Computed values

| compound | symmetry | system | theory | result |
|---|---|---|---|---|
| B1 indium nitride | - | +1.5% biaxial strain in the (001) plane | LAK | strain energy Es 4.631 meV per atom; mean in-plane stress σ∥ (positive = tensile) 3.973 GPa |
| GeZrO4 | Cmmm, #65 | +1% uniaxial strain along [010] | PET-MAD-S 1.6 (machine-learned potential) | strain energy Es 1.620 meV per atom; uniaxial normal stress (compression negative) 4.551 GPa |
| MnVSi2 | P2_1, #4 | -1.2% uniaxial strain along [010] | MACE-MPA-0 (machine-learned potential) | strain energy Es 1.408 meV per atom; uniaxial normal stress (compression negative) -3.017 GPa |
| SnSi | Pmma | -3% biaxial strain in the (010) plane | GFN1-xTB (tight binding) | strain energy Es 14.38 meV per atom; mean in-plane stress σ∥ (positive = tensile) -2.509 GPa |